Calculated properties

crystal & system & functional & remark & result \\
\hline
pristine Cu(111) & reaction [C4H9S]* + Zr(NMe2)4 → NMe2* + [C4H9S]Zr(NMe2)3* (Zr(NMe2)4 = tetrakis(dimethylamido)zirconium) at a full inhibitor layer of butanethiol (bound by BuSH → C4H9S* + ½ H2; 6.1 per nm²), A = 1.48 nm², P = 10 Pa & transition-state theory on rev-vdW-DF2//r²SCAN+rVV10 & not checked against measurements; a higher saddle may lie on the way; a product has no bond to the surface, and might desorb; a surface atom is drawn up, over an unknown barrier; an inhibitor lifts off the surface, over an unknown barrier; from a constrained structure, not a true saddle; the product can fall back, so it assumes a further step that takes 1 s; with estimated vibrations & log10 of the net rate per site in s⁻¹, ignoring competing reactions (150 °C) -41.3; log10 of the net rate per site in s⁻¹, ignoring competing reactions (250 °C) -36.7; log10 of the net rate per site in s⁻¹, ignoring competing reactions (350 °C) -33.6 \\
OH-terminated amorphous SiO2 (4.1 OH nm⁻²) & reaction [C2H2N3]* + MoO2Cl2 → Cl* + [C2H2N3]MoO2Cl at a full inhibitor layer of 1,2,4-triazole (bound by triazole + OH* → C2H2N3* + H2O; 3.4 per nm²), less one molecule per cell,, A = 1.45 nm², P = 10 Pa & transition-state theory on optB88-vdW//r²SCAN+rVV10 & not checked against measurements; one patch of a glass that a learned potential made; the slab has a lower form; with estimated vibrations & log10 of the net rate per site in s⁻¹, ignoring competing reactions (250 °C) -0.8; log10 of the net rate per site in s⁻¹, ignoring competing reactions (400 °C) -0.6; log10 of the net rate per site in s⁻¹, ignoring competing reactions (550 °C) -0.6 \\
AlN(0001) with a mixed 3:1 NH2:NH3 termination, one group on every top Al atom & reaction Ru(acac)2(CO)2 → Ru(acac)2(CO)* + CO (Ru(acac)2(CO)2 = bis(acetylacetonato)dicarbonylruthenium), A = 1.00 nm², P = 10 Pa & transition-state theory on rev-vdW-DF2//r²SCAN+rVV10 & this method missed its lab check on sticking probabilities; crowded by its periodic images; the polar slab has an unscreened field; with estimated vibrations & log10 of the net rate per site in s⁻¹, ignoring competing reactions (150 °C) -23.3; log10 of the net rate per site in s⁻¹, ignoring competing reactions (250 °C) -19.7; log10 of the net rate per site in s⁻¹, ignoring competing reactions (350 °C) -17.2; log10 of the net rate per site in s⁻¹, ignoring competing reactions (450 °C) -15.3 \\
amorphous WO3 with 4.1 × 10¹⁴ OH/cm² (model of W native oxide) & reaction O-H* + MoO2Cl2 → O-MoO2Cl* + HCl at a full inhibitor layer of (dimethylamino)trimethylsilane (bound by SiMe3(NMe2) + H* → SiC3H9* + C2H7N; 2.7 per nm²), A = 1.46 nm², P = 10 Pa & transition-state theory on rev-vdW-DF2//r²SCAN+rVV10 & not checked against measurements; from a constrained structure, not a true saddle; one patch of a glass that a learned potential made; the products lie above the transition state; with estimated vibrations & log10 of the net rate per site in s⁻¹, ignoring competing reactions (250 °C) -13.2; log10 of the net rate per site in s⁻¹, ignoring competing reactions (400 °C) -10.0; log10 of the net rate per site in s⁻¹, ignoring competing reactions (550 °C) -8.2 \\
monoclinic ZrO2(-111), hydroxylated (4.5 bridging OH per nm²) & reaction O-H* + Mo(NtBu)2(NMe2)2 → O-Mo(NtBu)(NHtBu)(NMe2)2* (Mo(NtBu)2(NMe2)2 = bis(tert-butylimido)bis(dimethylamido)molybdenum), A = 1.33 nm², P = 10 Pa & transition-state theory on ωB97M-V//r²SCAN+rVV10 & r2SCAN+rVV10 missed its lab check on sticking probabilities; includes a rearrangement of the surface; the product can fall back, so it assumes a further step that takes 1 s; the product is barely a minimum & log10 of the net rate per site in s⁻¹, ignoring competing reactions (150 °C) -5.8; log10 of the net rate per site in s⁻¹, ignoring competing reactions (250 °C) -4.8; log10 of the net rate per site in s⁻¹, ignoring competing reactions (350 °C) -5.7; log10 of the net rate per site in s⁻¹, ignoring competing reactions (450 °C) -7.8 \\
bare Mo(110) & reaction SiMe3(NEt2) → C7H18NSi* + H* (by C-H scission; SiMe3(NEt2) = (diethylamino)trimethylsilane), 1.12 nm² cell, gas at 10 Pa & transition-state theory on optB88-vdW//r²SCAN+rVV10 & r2SCAN+rVV10 missed its lab check on sticking probabilities; assumes that the H is carried off & log10 of the net rate per site in s⁻¹, ignoring competing reactions (150 °C) 4.3; log10 of the net rate per site in s⁻¹, ignoring competing reactions (250 °C) 4.1; log10 of the net rate per site in s⁻¹, ignoring competing reactions (350 °C) 3.4; log10 of the net rate per site in s⁻¹, ignoring competing reactions (450 °C) 2.7 \\
amorphous Si3N4 with 4.3 NH2 and 4.3 NH per nm² & reaction [C11H19O2]* + Hf(NMe2)4 → NMe2* + [C11H19O2]Hf(NMe2)3 (Hf(NMe2)4 = tetrakis(dimethylamido)hafnium) at a full inhibitor layer of 2,2,6,6-tetramethyl-3,5-heptanedione (enol) (bound by Hthd + NH2* → C11H19O2* + NH3; 1.7 per nm²), less one molecule per cell,, 1.16 nm² cell, gas at 10 Pa & transition-state theory on HSE06-D3(BJ)//r²SCAN+rVV10 & not checked against measurements; from a constrained structure, not a true saddle; its edge-sharing tetrahedra may be unusually reactive; one patch of a glass that a learned potential made; other bonds change too; the final products' energy is unknown; the reference layer relaxed to a lower form; the slab has a lower form; with estimated vibrations & log10 of the net rate per site in s⁻¹, ignoring competing reactions (150 °C) -61.0; log10 of the net rate per site in s⁻¹, ignoring competing reactions (250 °C) -50.8; log10 of the net rate per site in s⁻¹, ignoring competing reactions (350 °C) -43.9 \\
Cu2O(100) model of the Cu native oxide, with 5.6 bridging OH sites per nm² & reaction Ru(EtCp)(NC4H4) → C11H12NRu* + H* (by C-H scission; Ru(EtCp)(NC4H4) = (ethylcyclopentadienyl)(pyrrolyl)ruthenium), A = 1.43 nm², P = 10 Pa & transition-state theory on optB88-vdW//r²SCAN+rVV10 & r2SCAN+rVV10 missed its lab check on sticking probabilities; a by-product's leaving isn't counted; the product can fall back, so it assumes a further step that takes 1 s; with estimated vibrations & log10 of the net rate per site in s⁻¹, ignoring competing reactions (150 °C) -8.5; log10 of the net rate per site in s⁻¹, ignoring competing reactions (250 °C) -9.6; log10 of the net rate per site in s⁻¹, ignoring competing reactions (350 °C) -10.3; log10 of the net rate per site in s⁻¹, ignoring competing reactions (450 °C) -10.9 \\
OH-terminated amorphous HfO2 (6.7 OH nm⁻²) & reaction MoCl5 → MoCl4* + Cl* at a full inhibitor layer of ethanol (bound by EtOH + OH* → C2H5O* + H2O; 5.9 per nm²), A = 1.19 nm², P = 10 Pa & transition-state theory on rev-vdW-DF2//r²SCAN+rVV10 & not checked against measurements; a product has no bond to the surface, and might desorb; a surface atom is drawn up, over an unknown barrier; from a constrained structure, not a true saddle; one patch of a glass that a learned potential made; the product can fall back, so it assumes a further step that takes 1 s; with estimated vibrations & log10 of the net rate per site in s⁻¹, ignoring competing reactions (250 °C) -12.1; log10 of the net rate per site in s⁻¹, ignoring competing reactions (400 °C) -9.9; log10 of the net rate per site in s⁻¹, ignoring competing reactions (550 °C) -8.9 \\
pristine W(110) & reaction SiH(NMe2)3 → Si(NMe2)3* + H* (SiH(NMe2)3 = tris(dimethylamino)silane), A = 1.13 nm², P = 10 Pa & transition-state theory on r²SCAN+rVV10 & this method missed its lab check on sticking probabilities; an upper limit; no saddle was found & log10 of the net rate per site in s⁻¹, ignoring competing reactions (150 °C) 4.3; log10 of the net rate per site in s⁻¹, ignoring competing reactions (250 °C) 4.3; log10 of the net rate per site in s⁻¹, ignoring competing reactions (350 °C) 4.2; log10 of the net rate per site in s⁻¹, ignoring competing reactions (450 °C) 4.2 \\
OH-terminated amorphous Ta2O5 (4.7 OH nm⁻²) & reaction O-H* + MoO2Cl2 → O-MoO2Cl* + HCl at a full inhibitor layer of butanethiol (bound by BuSH + OH* → C4H9S* + H2O; 3.1 per nm²), A = 1.27 nm², P = 10 Pa & transition-state theory on r²SCAN+rVV10 & not checked against measurements; one patch of a glass that a learned potential made; the slab has a lower form; with estimated vibrations & log10 of the net rate per site in s⁻¹, ignoring competing reactions (250 °C) -1.4; log10 of the net rate per site in s⁻¹, ignoring competing reactions (400 °C) -1.5; log10 of the net rate per site in s⁻¹, ignoring competing reactions (550 °C) -1.5 \\
OH-terminated amorphous InGaZnO4 (6.9 OH nm⁻²) & reaction O-[C3H9Si]* + MoO2Cl2 → O-MoO2Cl* + [C3H9Si]Cl at a full inhibitor layer of (dimethylamino)trimethylsilane (bound by SiMe3(NMe2) + H* → SiC3H9* + C2H7N; 3.4 per nm²), A = 1.16 nm², P = 10 Pa & transition-state theory on rev-vdW-DF2//r²SCAN+rVV10 & not checked against measurements; one patch of a glass that a learned potential made; the slab has a lower form; with estimated vibrations & log10 of the net rate per site in s⁻¹, ignoring competing reactions (250 °C) -20.6; log10 of the net rate per site in s⁻¹, ignoring competing reactions (400 °C) -16.5; log10 of the net rate per site in s⁻¹, ignoring competing reactions (550 °C) -13.9 \\
amorphous Al2O3 with 7.2 OH per nm² & reaction MoCl5 → MoCl4* + Cl* at a full inhibitor layer of phenol (bound by phenol + OH* → C6H5O* + H2O; 3.6 per nm²), less one molecule per cell,, 1.11 nm² cell, gas at 10 Pa & transition-state theory on r²SCAN+rVV10 & not checked against measurements; from a constrained structure, not a true saddle; one patch of a glass that a learned potential made; the product can fall back, so it assumes a further step that takes 1 s; the slab has a lower form; with estimated vibrations & log10 of the net rate per site in s⁻¹, ignoring competing reactions (250 °C) -11.1; log10 of the net rate per site in s⁻¹, ignoring competing reactions (400 °C) -11.7; log10 of the net rate per site in s⁻¹, ignoring competing reactions (550 °C) -12.1 \\
pristine Ru(0001) & reaction MoO2Cl2 → MoO2Cl* + Cl* at a full inhibitor layer of ethanol (bound by EtOH → C2H5O* + ½ H2; 5.7 per nm²), less one molecule per cell,, A = 1.57 nm², P = 10 Pa & transition-state theory on rev-vdW-DF2//r²SCAN+rVV10 & not checked against measurements; from a constrained structure, not a true saddle; the adsorbed precursor is ionized, so this holds only at about one per cell; the inhibitors move aside, over an unknown barrier; the top may be a constrained point on the way into the layer; with estimated vibrations & log10 of the net rate per site in s⁻¹, ignoring competing reactions (250 °C) 0.4; log10 of the net rate per site in s⁻¹, ignoring competing reactions (400 °C) 0.2; log10 of the net rate per site in s⁻¹, ignoring competing reactions (550 °C) 0.1 \\
clean C54-TiSi2(001) & reaction [C5H7O2]* + Hf(NMe2)4 → NMe2* + [C5H7O2]Hf(NMe2)3* (Hf(NMe2)4 = tetrakis(dimethylamido)hafnium) at a full inhibitor layer of acetylacetone (enol) (bound by Hacac → C5H7O2* + H*; 2.6 per nm²), A = 1.57 nm², P = 10 Pa & transition-state theory on rev-vdW-DF2//r²SCAN+rVV10 & not checked against measurements; from a constrained structure, not a true saddle; other bonds change too; the product can fall back, so it assumes a further step that takes 1 s; the slab has a lower form; with estimated vibrations & log10 of the net rate per site in s⁻¹, ignoring competing reactions (150 °C) -26.0; log10 of the net rate per site in s⁻¹, ignoring competing reactions (250 °C) -24.6; log10 of the net rate per site in s⁻¹, ignoring competing reactions (350 °C) -23.7 \\
Si0.5Ge0.5(100)(2×1) at 1 ML Cl coverage (one Cl on each dimer atom) & reaction Cl* + SiH3Me → H* + SiH2MeCl (SiH3Me = methylsilane), A = 1.22 nm², P = 10 Pa & transition-state theory on rev-vdW-DF2//r²SCAN+rVV10 & this method missed its lab check on sticking probabilities; one random arrangement of the alloy & log10 of the net rate per site in s⁻¹, ignoring competing reactions (150 °C) -11.1; log10 of the net rate per site in s⁻¹, ignoring competing reactions (250 °C) -8.8; log10 of the net rate per site in s⁻¹, ignoring competing reactions (350 °C) -7.2; log10 of the net rate per site in s⁻¹, ignoring competing reactions (450 °C) -6.1 \\
amorphous Si2N2O (1.7 NH2/nm², 3.4 OH/nm², 3.4 NH/nm²) & reaction N-H* + MoCl5 → N-MoCl4* + HCl at a full inhibitor layer of (dimethylamino)trimethylsilane (bound by SiMe3(NMe2) + H* → SiC3H9* + C2H7N; 2.5 per nm²), A = 1.18 nm², P = 10 Pa & transition-state theory on optB88-vdW//r²SCAN+rVV10 & not checked against measurements; its edge-sharing tetrahedra may be unusually reactive; one patch of a glass that a learned potential made; the slab has a lower form; with estimated vibrations & log10 of the net rate per site in s⁻¹, ignoring competing reactions (250 °C) -3.1; log10 of the net rate per site in s⁻¹, ignoring competing reactions (400 °C) -3.1; log10 of the net rate per site in s⁻¹, ignoring competing reactions (550 °C) -3.1 \\
bare TiN(100) slab & reaction Ta(NMe2)5 → C10H29N5Ta* + H* (by C-H scission, with the H going to the surface's N; Ta(NMe2)5 = pentakis(dimethylamido)tantalum), A = 1.16 nm², P = 10 Pa & transition-state theory on optB88-vdW//r²SCAN+rVV10 & r2SCAN+rVV10 missed its lab check on sticking probabilities; crowded by its periodic images; the product can fall back, so it assumes a further step that takes 1 s; with estimated vibrations & log10 of the net rate per site in s⁻¹, ignoring competing reactions (150 °C) -7.6; log10 of the net rate per site in s⁻¹, ignoring competing reactions (250 °C) -9.3; log10 of the net rate per site in s⁻¹, ignoring competing reactions (350 °C) -10.7; log10 of the net rate per site in s⁻¹, ignoring competing reactions (450 °C) -11.7 \\
Si(100)-(2×1), with one H on each dimer atom & reaction RuCpEt(CO)2 → Ru(C5H5)Et(CO)* + CO (RuCpEt(CO)2 = dicarbonyl(cyclopentadienyl)(ethyl)ruthenium), 1.18 nm² cell, gas at 10 Pa & transition-state theory on optB88-vdW//r²SCAN+rVV10 & r2SCAN+rVV10 missed its lab check on sticking probabilities; a lower path may exist; with estimated vibrations & log10 of the net rate per site in s⁻¹, ignoring competing reactions (150 °C) -18.7; log10 of the net rate per site in s⁻¹, ignoring competing reactions (250 °C) -15.2; log10 of the net rate per site in s⁻¹, ignoring competing reactions (350 °C) -12.8; log10 of the net rate per site in s⁻¹, ignoring competing reactions (450 °C) -11.0 \\